DFT results

Within r²SCAN+rVV10, Na4HgAs2 (space group P63/mmc) is found to have a magnetic moment per atom of 0.00 μ_B/atom.

Bi1 Ni3 Pb1 S2 (space group #166) was studied in r²SCAN, where its magnetic moment per atom equals 0.00 μ_B/atom.